DFT results

According to DFT (PBEsol), a stack of amorphous HfO2 between W(110) electrodes with 6.2 more O per nm² (interface 1) (remark: one small model of the interface; the same calculation in HSE06 failed its lab check) has an electron barrier from the Fermi level to the oxide's CBM of 0.85 eV.